Computed values

We ran optB88-vdW//rev-vdW-DF2 on H2 adsorbed on Ru(0001) precovered with 0.6 cymene per nm² (1.59 nm² cell, cymene: p-cymene) (remark: the same calculation in rev-vdW-DF2 missed its lab check on clean surfaces; it may split as it lands; the clean surface's cell may differ in width) and found that its adsorption energy difference from the bare surface (positive if weaker) is 0.04 eV.
When a free-standing 1.46 nm thick (100) film of PtAl in P213 (12 atomic layers, both faces Al/Pt-terminated and cut 0.92 Å above the next Al/Pt layer) is calculated with r²SCAN (remark: not checked against measurements), the per-atom excess energy E_exc vs. bulk (0 K) is 0.192 eV per atom and the excess energy normalized by the nominal surface area at 0 K is 1.55 J m⁻².
When bis(ethylbenzene)molybdenum adsorbed on clean TiN(100) (1.16 nm² cell) is calculated with transition-state theory on r2SCAN+rVV10 (remark: not checked against measurements; a structure isn't fully relaxed), the activation energy for molecular desorption from the Arrhenius equation at 250 °C is 1.18 eV, the log10(A_des / s⁻¹) for molecular desorption at 250 °C is 18.0, the log10[k_des,mol (s⁻¹)] at 150 °C is 3.9, the log10[k_des,mol (s⁻¹)] at 250 °C is 6.6, the log10[k_des,mol (s⁻¹)] at 350 °C is 8.4 and the log10[k_des,mol (s⁻¹)] at 450 °C is 9.7.
We ran r2SCAN with a full core hole on an O atom (of a hydroxyl; neighbours Ga at 1.86 Å (which has 4 O), Ga at 1.92 Å (6 O); H at 0.996 Å; 1.0 Å from the defect) at interstitial H (charge +1; as a hydroxyl; nearest metals Ga at 2.3 Å, Ga at 2.4 Å, Ga at 2.6 Å, Zn at 2.7 Å and In at 2.7 Å) in amorphous 2:2:1 indium-gallium-zinc oxide (1 eV broadening, energy scale calibrated to ZnO's measured peak) (remark: not checked against measurements; a learned potential made the glass) and found that its maximum cross section σ_max of the sole O K-edge absorption peak is 1.52 Mb.
When the InI2⁻ + F dissociation channel of isolated InFI2⁻ is calculated with ωB97M-V//ωB97X-D3(BJ) (remark: not checked against measurements), the dissociation energy at 0 K is 3.60 eV.
We ran harmonic transition-state theory on RPBE//rev-vdW-DF2 on the reaction Al(CH3CH(CH2)CH3)2(N(CH3)2)* → Al(CH3CH(CH2)CH3)2* + N(CH3)2* on Al-terminated Al3Ti(110) and found that its lg(k_fwd/s⁻¹) at 200 °C is 6.1, its lg(k_fwd/s⁻¹) at 300 °C is 7.4, its lg(k_fwd/s⁻¹) at 400 °C is 8.3, its log10 of the backward rate constant in site⁻¹ s⁻¹ at 300 °C and unit coverages is 4.1 and its log10 of the reaction probability per incident gas molecule at 300 °C is -10.6.
When the short-circuited MoN(0001)/Pca2_1-Hf0.5Zr0.5O2(111)/MoN(0001) heterostructure with each electrode terminated by its Mo plane (6 cation planes thick, ordered alloy, NiAs-type MoN strained to fit the film, abrupt single-domain model, polarization counted from cubic fluorite) is calculated with TASK on r2SCAN+rVV10 geometries (remark: the same calculation in r2SCAN+rVV10 missed its lab check; the electrode is strained by up to 5.4%; includes any change in the interface's bonding), the change in electron barrier height on polarisation reversal (pointing away from the electrode minus towards it) is 0.30 eV.
We ran ωB97M-V//ωB97X-D3(BJ) on gas-phase abstraction from NbBr5 by CH3 to form NbBr4 and CH3Br (remark: this method missed its lab check on activation energies) and found that its activation enthalpy ΔH‡ at 298 K for the doublet pathway from isolated reactants is 9.9 kJ/mol.
We ran HSE06 on the point defect Pt(Ga) in GaN and found that its emission FWHM at 300 K for electron capture in charge state +1 is 0.51 eV.
When outward diffusion of B at the Pt(111) surface (2.1 B atoms/nm², from its most stable site up to 2.15 Å deep to that on the surface) is calculated with rev-vdW-DF2 + harmonic transition-state theory (remark: not checked against measurements), the log₁₀(k/s⁻¹) at 200 °C is 7.4, the log₁₀(k/s⁻¹) at 300 °C is 8.3 and the log₁₀(k/s⁻¹) at 400 °C is 9.0.
When AlN in P6_3mc, No. 186 (wurtzite structure, under a constant hydrostatic pressure of 8 GPa, in tension along [2-1-10], other stresses relaxed, stress and strain counted from the hydrostatic state) is calculated with r²SCAN, the lateral strain ε_lat normal to the plane containing the load axis and [0001] at 13.8% longitudinal tensile strain is -5.2 %, the lateral strain ε_lat normal to the plane containing the load axis and [0001] at 14.4% longitudinal tensile strain is -5.4 % and the lateral strain ε_lat normal to the plane containing the load axis and [0001] at 14.7% longitudinal tensile strain is -5.4 %.
When interstitial H near the a-Al2O3/a-In3GaZn2O8 interface (3.2 Å into the amorphous Al2O3 from interface 1, bonded to 1 O at charge +1, bonded to 3 Al at charge -1, Fermi level at the VBM of amorphous In3GaZn2O8, against H2 molecules) is calculated with HSE06 (remark: one site in one model; not checked against measurements), the E_form(q = +1) is -2.81 eV, the E_form(q = 0) is 2.58 eV and the E_form(q = -1) is 4.81 eV.
When the reaction SiHCl* → Si* + HCl(g) (elimination from an adsorbed fragment; the group's Cl leaves with one of its own H atoms) bridging the two atoms of one dimer (Si and Si) on otherwise unpassivated Si(001)-(2×1) (2.36 nm² cell) is calculated with HSE06-D3(BJ)//r2SCAN+rVV10 (remark: not checked against measurements), the ΔE to the non-interacting products (reaction energy) is 2.67 eV.
When the gas-phase dissociative electron attachment e⁻ + GaMe2(dmp) → GaMe(dmp)⁻ + CH3 (dmp: 3-dimethylaminopropyl) is calculated with PBE0-D3(BJ)//ωB97X-D3(BJ) (remark: not checked against measurements), the thermodynamic threshold energy at 0 K is 2.81 eV.
We ran r2SCAN with HSE06 band edges on the point defect Ru(i) in Al7GaN8 in Cm, No. 8 (an ordered alloy) (remark: a lower state may be missing; less sure for a partly filled d or f shell; an unsure finite-size correction; a charge may not be stable; the host's gap may be too narrow) and found that its (2+/+) double donor level above the valence band is 3.42 eV and its (2+/+) double donor level below the conduction band is 1.81 eV.
We ran HSE06 on nitrogen substituting for oxygen in amorphous indium gallium zinc oxide (In:Ga:Zn = 4:1:1) (at an O site originally bonded to In at 2.04 Å, In at 2.09 Å, In at 2.12 Å, Fermi level at the conduction band minimum, against ½N2 and ½O2) (remark: a learned potential made the glass; not checked against measurements, and a related check on crystals missed; one site in one model) and found that its E_form, charge state +1 is 5.16 eV and its E_form, charge state -1 is 4.50 eV.
When Ir3CaSi7 in R-3c, No. 167 (r2SCAN structure) is calculated with HSE06 + Boltzmann transport with a constant mean free path (remark: not checked against measurements), the transverse ordinary magnetoresistance Δρ/ρ_0 (three-axis mean, B × mean free path = 100 T·nm) is 2.2 %, the transverse ordinary magnetoresistance Δρ/ρ_0 (three-axis mean, B × mean free path = 1000 T·nm) is 48 %, the three-axis-averaged longitudinal orbital magnetoresistance at Bλ = 100 T·nm is 1.0 % and the three-axis-averaged longitudinal orbital magnetoresistance at Bλ = 1000 T·nm is 21 %.
We ran PBEsol ΔSCF on r2SCAN+rVV10 geometries on a C atom (bonded to 3 H and N; one of 2 alike) of intact adsorbed SiMe3(NMe2) on pristine W(110) (coverage 0.88 per nm²) (remark: its lab check passed, but had no case like this) and found that its BE(C 1s) relative to the Fermi edge with single-line experimental calibration is 285.64 eV.
When the gas-phase ligand-exchange reaction AlF3 + SiH2Cl2 → AlHF2 + SiHCl2F is calculated with transition-state theory with Eckart tunneling on PW6B95-D3(BJ)//ωB97X-D3(BJ) (remark: not checked against measurements), the log₁₀ of the second-order rate constant (cm³ molecule⁻¹ s⁻¹) in the infinite-pressure limit at 100 °C is -18.2, the log₁₀ of the second-order rate constant (cm³ molecule⁻¹ s⁻¹) in the infinite-pressure limit at 200 °C is -17.4, the log₁₀ of the second-order rate constant (cm³ molecule⁻¹ s⁻¹) in the infinite-pressure limit at 300 °C is -16.8 and the log₁₀ of the second-order rate constant (cm³ molecule⁻¹ s⁻¹) in the infinite-pressure limit at 400 °C is -16.4.
We ran LAK on r2SCAN geometries on heavily carbon-doped Si3Ge (P-4m2) with 4.17% silicon-site substitution (1.5×10²¹ cm⁻³) (ordered alloy, periodic array of neutral dopants, site beside 4 Si, at the undoped r2SCAN lattice, site symmetry -42m, no spin-orbit coupling) (remark: not checked against measurements; another form is close in energy, and other methods may prefer it) and found that its dopant-induced VB edge shift (host-core reference) is 0.006 eV, its spectral weight P_Km(k) of the valence band edge state is 94 %, its VBM weight on C is 2.5 %, its E_C(doped) − E_C(undoped) with the host cores aligned is -0.038 eV, its spectral weight retained by the conduction band edge is 98 % and its atom-projected weight of C at the conduction band edge E_C is 0.0 %.
We ran ωB97X-D3(BJ) on the gas-phase Al(CH3)2Cl + CH3 → Al(CH3)2 + CH3Cl abstraction transition state (doublet path) and found that its bond-breaking Al···Cl distance is 2.27 Å, its order of the breaking aluminum-chlorine bond from Mayer analysis is 0.81, its r_C–Cl (forming bond) is 1.96 Å and its Mayer bond order (MBO) of the C–Cl bond being formed is 0.64.
When the gas-phase dissociation SiHMe → SiMe + H is calculated with CCSD(T)//ωB97X-D3(BJ) (remark: not checked against measurements), the energy required to break the bond at T = 0 K is 3.22 eV.
We ran DD-r2SCAN on the point defect Hf(Ga) in ZnGaInO4 in P2/m, No. 10 (with its cations ordered, in its lowest form at each charge) (remark: not checked against measurements) and found that its relaxation volume ΔV_rel of the +1 charge state, Fermi energy at the valence band edge is 11.0 Å³, its relaxation volume in charge state +1 with the Fermi level at the conduction band minimum is 14.7 Å³, its linear strain dependence of the formation energy under in-plane biaxial tension on (001), defect charge +1, Fermi level pinned at the valence band edge is 31 meV/% and its dE_f/dε (uniaxial stress ∥ [100], tensile ε > 0, q = +1, E_F = E_VBM) is 11 meV/%.
We ran r2SCAN+rVV10//rev-vdW-DF2 on CH2NH(a) → CHNH(a) + H(a) on the Si-terminated (10-12) face of TaSi2 (remark: the same calculation in rev-vdW-DF2 missed its lab check; the surface itself rearranges) and found that its barrier height from the adsorbed reactant to the transition state is 0.87 eV.